Computed values

compound; space group; functional; result
tetragonal CaBi2S4 (calcium bismuth sulfide); I-42d; r2SCAN+rVV10; "density 5.77 g/cm³; cohesive energy 3.77 eV/atom"
AgAlTe2; I-42d; PBE; "density 5.15 g/cm³; energy above competing phases -52 meV/atom; cohesive energy 3.06 eV/atom"